Computed values

[PBEsol] ZrHfSiGeO8 [I-4m2, #119] (remark: doubtful: it includes the strain energy of another functional's geometry): E_f = -2.93 eV per atom
[r2SCAN] LiBaB3S6 [Cc] (remark: doubtful: it includes the strain energy of another functional's geometry): E_f = -1.09 eV per atom